NbCs₃O₈ (I4̄2m, No. 121) by SCAN (remark: doubtful) → directionally averaged hole effective mass (harmonic mean) 4.907 m_e